Relaxed structures from a DFT study of these cases:
- atomic P on the Si/Ti-terminated Ti5Si3(0001) surface; 2.1 P atoms/nm²
- subsurface interstitial P under the Si/Ti-terminated Ti5Si3(0001) surface; 2.1 P atoms/nm²
- inward diffusion of P at the Si/Ti-terminated Ti5Si3(0001) surface; 2.1 P atoms/nm²
- outward diffusion of P at the Si/Ti-terminated Ti5Si3(0001) surface; 2.1 P atoms/nm²
- the transition state for diffusion of P into the Si/Ti-terminated Ti5Si3(0001) surface; 2.1 P atoms/nm²

They can include metastable forms, forms that only their symmetry keeps from distorting, and reference structures, such as a clean host or a free molecule. Many lattices were held, and may come from another functional. Learned potentials proposed many of the starting structures, and made any amorphous part.

A slab (1 P, 18 Si and 28 Ti atoms), relaxed in rev-vdW-DF2 with the first 16 atoms held:
47
Lattice="7.4436 0 0 -3.7218 6.4463 0 0 0 26.3" pbc="T T F"
Si 2.915 0 5.5
Ti 5.585 0 5.5
Ti 0.929 1.609 5.5
Si -1.458 2.524 5.5
Si 2.264 3.922 5.5
Ti -2.793 4.837 5.5
Ti 3.722 2.149 6.776
Ti 0 4.298 6.776
Ti 1.858 0 8.052
Si 4.529 0 8.052
Ti -0.929 1.609 8.052
Si 1.458 2.524 8.052
Si -2.264 3.922 8.052
Ti 2.793 4.837 8.052
Ti 3.722 2.149 9.328
Ti 0 4.298 9.328
Si 2.921 0 10.598
Ti 5.598 0 10.616
Ti 0.922 1.599 10.6
Si -1.461 2.533 10.606
Si 2.261 3.913 10.606
Ti 4.643 4.848 10.6
Ti 3.723 2.142 11.877
Ti 0.001 4.304 11.877
Si 1.459 2.531 13.137
Si 5.18 3.915 13.137
Ti 1.852 0 13.152
Si 4.524 0 13.178
Ti -0.926 1.606 13.159
Ti 2.796 4.84 13.159
Ti 3.716 2.153 14.442
Ti -0.006 4.293 14.442
Ti 0.889 1.585 15.622
Ti 4.611 4.86 15.622
Si 2.906 0 15.694
Ti 5.606 0 15.721
Si -1.485 2.577 15.737
Si 2.237 3.869 15.737
Ti 3.747 2.014 17.156
Ti 0.026 4.432 17.156
Ti 1.592 0 18.101
Ti -0.914 1.73 18.145
Si 1.457 2.535 18.13
Si 5.179 3.911 18.13
Ti 2.808 4.716 18.145
Si 4.628 0 18.433
P 6.709 -0.001 19.723

A slab (1 P, 18 Si and 28 Ti atoms), relaxed in rev-vdW-DF2 with the first 16 atoms held:
47
Lattice="7.4436 0 0 -3.7218 6.4463 0 0 0 26.3" pbc="T T F"
Si 2.915 0 5.5
Ti 5.585 0 5.5
Ti 0.929 1.609 5.5
Si -1.458 2.524 5.5
Si 2.264 3.922 5.5
Ti -2.793 4.837 5.5
Ti 3.722 2.149 6.776
Ti 0 4.298 6.776
Ti 1.858 0 8.052
Si 4.529 0 8.052
Ti -0.929 1.609 8.052
Si 1.458 2.524 8.052
Si -2.264 3.922 8.052
Ti 2.793 4.837 8.052
Ti 3.722 2.149 9.328
Ti 0 4.298 9.328
Si 2.927 0 10.597
Ti 5.603 0 10.597
Ti 0.92 1.594 10.597
Si -1.463 2.535 10.597
Si 2.258 3.912 10.597
Ti -2.802 4.853 10.597
Ti 3.722 2.149 11.892
Ti 0 4.298 11.892
Ti 1.931 0 13.109
Ti -0.966 1.672 13.109
Ti 2.756 4.774 13.109
Si 4.516 0 13.188
Si 1.463 2.535 13.188
Si -2.259 3.912 13.189
P 0 0 14.476
Ti 3.721 2.149 14.485
Ti 0 4.298 14.485
Si 2.948 0 15.785
Si -1.475 2.554 15.783
Si 2.247 3.893 15.785
Ti 5.534 0 15.87
Ti 0.954 1.654 15.87
Ti -2.768 4.794 15.871
Ti 3.722 2.149 17.249
Ti -0.001 4.298 17.249
Ti 1.898 0 18.205
Ti -0.95 1.645 18.205
Ti 2.772 4.802 18.206
Si 4.563 0 18.407
Si 1.439 2.494 18.407
Si -2.283 3.953 18.408

A slab (1 P, 18 Si and 28 Ti atoms), relaxed in rev-vdW-DF2 with the first 16 atoms held:
47
Lattice="7.4436 0 0 -3.7218 6.4463 0 0 0 26.3" pbc="T T F"
Si 2.915 0 5.5
Ti 5.585 0 5.5
Ti 0.929 1.609 5.5
Si -1.458 2.524 5.5
Si 2.264 3.922 5.5
Ti -2.793 4.837 5.5
Ti 3.722 2.149 6.776
Ti 0 4.298 6.776
Ti 1.858 0 8.052
Si 4.529 0 8.052
Ti -0.929 1.609 8.052
Si 1.458 2.524 8.052
Si -2.264 3.922 8.052
Ti 2.793 4.837 8.052
Ti 3.722 2.149 9.328
Ti 0 4.298 9.328
Si 2.921 0 10.601
Ti 5.597 0 10.605
Ti 0.923 1.599 10.605
Si -1.461 2.53 10.601
Si 2.261 3.916 10.601
Ti -2.799 4.847 10.605
Ti 3.722 2.149 11.871
Ti 0 4.298 11.871
Si 4.523 0 13.145
Si 1.46 2.529 13.145
Si -2.262 3.917 13.145
Ti 1.853 0 13.169
Ti -0.927 1.605 13.169
Ti 2.795 4.841 13.169
Ti 3.722 2.149 14.441
Ti 0 4.297 14.441
Ti 5.536 0 15.644
Ti 0.954 1.652 15.644
Ti -2.768 4.793 15.645
Si 2.957 0 15.747
Si -1.478 2.56 15.747
Si 2.243 3.886 15.746
P 0.001 0 17.092
Ti 3.722 2.149 17.171
Ti 0 4.297 17.171
Ti 2.026 0 18.255
Si 4.585 0 18.314
Ti -1.012 1.754 18.256
Si 1.431 2.477 18.316
Si -2.291 3.969 18.317
Ti 2.71 4.692 18.254
